{"formula": "NbSi2", "sg": "P6222", "case": "point defect Si_i", "xc": "r2SCAN + transition-state theory with r2SCAN vibrations", "remark": "this method missed its lab check on diffusion in compounds", "log10 of the defect diffusion coefficient along the c axis in cm²/s at 300 °C": -6.7}
{"formula": "Y adatom on Al-terminated D019 Al3Y(10-11)", "case": "unreconstructed, termination with the lowest surface energy", "xc": "r2SCAN + transition-state theory with r2SCAN vibrations", "remark": "this method missed its lab check on pure metals' adatoms; its lowest form is Y on Al's site plus Al adatom; a lower path may exist; uses lower magnetic states in which it wasn't relaxed; this ideal face wouldn't be stable in equilibrium", "log10 of the defect diffusion coefficient in cm²/s at 300 °C perpendicular to [010]": -13.7, "log₁₀ δD (surface mass transport, cm³/s, 100 °C, across [010], stoichiometric)": -46.5, "log₁₀ δD (surface mass transport, cm³/s, 300 °C, across [010], stoichiometric)": -33.1, "log₁₀ δD (surface mass transport, cm³/s, 400 °C, across [010], stoichiometric)": -29.4}
{"formula": "NiSi", "sg": "Pnma", "case": "point defect Si_i", "xc": "PBEsol + transition-state theory with r2SCAN vibrations", "remark": "the same calculation in r2SCAN missed its lab check on diffusion in compounds; its lowest form is Si on Ni's site plus Ni interstitial", "lg D of the migrating defect in the [010] direction (b axis), D in cm² s⁻¹, 300 °C": -11.7}
{"formula": "single Si adatom on the Y-terminated surface of the CrB-type YSi(010) slab", "case": "unreconstructed, termination with the lowest surface energy", "xc": "r2SCAN + transition-state theory with r2SCAN vibrations", "remark": "this method missed its lab check on pure metals' adatoms; this ideal face wouldn't be stable in equilibrium", "log10 of the defect diffusivity along [001] in cm²/s at 300 °C": -15.1}
{"formula": "Si vacancy on Rh-terminated Pnma Rh2Si(100)", "case": "unreconstructed, termination with the lowest surface energy", "xc": "PBEsol + transition-state theory with r2SCAN vibrations", "remark": "the same calculation in r2SCAN missed its lab check on pure metals' adatoms", "log10 of the defect diffusivity along [010] in cm²/s at 300 °C": -16.3, "log10(δD_s / cm³ s⁻¹) at 100 °C along [010], stoichiometric crystal": -43.2, "log10(δD_s / cm³ s⁻¹) at 300 °C along [010], stoichiometric crystal": -31.8, "log10(δD_s / cm³ s⁻¹) at 400 °C along [010], stoichiometric crystal": -28.6}
{"formula": "the Os vacancy on Si-terminated CsCl-type OsSi(111)", "case": "ideal cut, lowest-energy termination", "xc": "r2SCAN + transition-state theory with r2SCAN vibrations", "remark": "this method missed its lab check on pure metals' adatoms; a lower path may exist; uses lower magnetic states in which it wasn't relaxed; this ideal face wouldn't be stable in equilibrium", "log10 D_defect (cm²/s) at 300 °C": -28.2, "base-10 logarithm of the surface mass-transport coefficient δD in cm³ s⁻¹ at 100 °C, stoichiometric material": -59.3, "base-10 logarithm of the surface mass-transport coefficient δD in cm³ s⁻¹ at 300 °C, stoichiometric material": -42.7, "base-10 logarithm of the surface mass-transport coefficient δD in cm³ s⁻¹ at 400 °C, stoichiometric material": -38.1}
{"formula": "adatom of palladium on the Pd–Si-terminated (11-21) facet of Pd2Si in the Fe2P structure", "case": "lowest-energy displacement pattern found for the top atoms in the termination's own unit cell", "xc": "PBEsol + transition-state theory with r2SCAN vibrations", "remark": "the same calculation in r2SCAN missed its lab check on pure metals' adatoms; the vibrations may not be converged with the k-points; the crystal distorts easily, so it may depend on the cell; may be far off, as the crystal is nearly unstable; the path runs obliquely to this direction", "log10 of the defect diffusivity along [11-2] in cm²/s at 300 °C": -7.3, "log10(δD_s / cm³ s⁻¹) at 100 °C along [11-2], stoichiometric crystal": -30.6, "log10(δD_s / cm³ s⁻¹) at 300 °C along [11-2], stoichiometric crystal": -23.0, "log10(δD_s / cm³ s⁻¹) at 400 °C along [11-2], stoichiometric crystal": -20.9}
{"formula": "Al_ad on Ca-terminated C15-Al2Ca(311)", "case": "unreconstructed, termination with the lowest surface energy", "xc": "RPBE + transition-state theory with r2SCAN vibrations", "remark": "the same calculation in r2SCAN missed its lab check on pure metals' adatoms; a lower path may exist; this ideal face wouldn't be stable in equilibrium", "log10 of the defect diffusion coefficient in cm²/s at 300 °C perpendicular to [0-11]": -11.7}
{"formula": "AlPd", "sg": "P213", "case": "point defect Al_i", "xc": "PBEsol + transition-state theory with r2SCAN vibrations", "remark": "the same calculation in r2SCAN missed its lab check on diffusion in compounds; its lowest form is Al on Pd's site plus Pd interstitial; the barrier is too low for transition-state theory", "log10(D_defect / cm² s⁻¹) at 300 °C": -4.4}
{"formula": "surface vacancy on fcc Cu(331)", "case": "non-reconstructed surface", "xc": "r2SCAN + transition-state theory with r2SCAN vibrations", "remark": "this method missed its lab check on pure metals' adatoms", "log10 of the defect diffusivity along [-110] in cm²/s at 300 °C": -7.8, "log10 of the surface diffusion coefficient for mass transport times layer thickness, δD_s in cm³/s, along [-110] at 100 °C": -22.7, "log10 of the surface diffusion coefficient for mass transport times layer thickness, δD_s in cm³/s, along [-110] at 300 °C": -18.4, "log10 of the surface diffusion coefficient for mass transport times layer thickness, δD_s in cm³/s, along [-110] at 400 °C": -17.2}
{"formula": "Ru2Al3", "sg": "I4/mmm", "case": "interstitial Al", "xc": "RPBE + transition-state theory with r2SCAN vibrations", "remark": "the same calculation in r2SCAN missed its lab check on diffusion in compounds; a lower path may exist; uses lower magnetic states in which it wasn't relaxed", "log10 of the defect diffusion coefficient along the c axis in cm²/s at 300 °C": -16.9}
{"formula": "CaSi2", "sg": "R-3m", "case": "Ca–vacancy pair on the Si sublattice", "xc": "PBEsol + transition-state theory with r2SCAN vibrations", "remark": "the same calculation in r2SCAN missed its lab check on diffusion in compounds; a lower path may exist", "log10 D_defect (cm²/s) at 300 °C, in-plane (⊥ c)": -21.8}
{"formula": "Al2Ti", "sg": "Cmmm", "case": "point defect Ti_i, in the setting with a < b", "xc": "r2SCAN + transition-state theory with r2SCAN vibrations", "remark": "this method missed its lab check on diffusion in compounds; a lower path may exist; may not be converged with the cell's size; uses lower magnetic states in which it wasn't relaxed", "log10 of the defect diffusion coefficient along the c axis in cm²/s at 300 °C": -13.4}
{"formula": "Mo5Si3", "sg": "I4/mcm", "case": "point defect Mo_i", "xc": "RPBE + transition-state theory with r2SCAN vibrations", "remark": "the same calculation in r2SCAN missed its lab check on diffusion in compounds; its lowest form is Mo on Si's site plus Si interstitial", "log10 D_defect (cm²/s) at 300 °C, in-plane (⊥ c)": -13.0}
{"formula": "AlRe2", "sg": "I4/mmm", "case": "point defect Al_i", "xc": "RPBE + transition-state theory with r2SCAN vibrations", "remark": "the same calculation in r2SCAN missed its lab check on diffusion in compounds; a lower path may exist", "log10 of the defect diffusion coefficient along the c axis in cm²/s at 300 °C": -12.1}
{"formula": "Al8Mo3", "sg": "C2/m", "case": "Mo on Al's site paired with one Al vacancy, cell with β = 101°", "xc": "r2SCAN + transition-state theory with r2SCAN vibrations", "remark": "this method missed its lab check on diffusion in compounds; a lower path may exist; uses lower magnetic states in which it wasn't relaxed; the path runs obliquely to this direction", "log10 of the defect diffusion coefficient along the c axis in cm²/s at 300 °C": -23.5}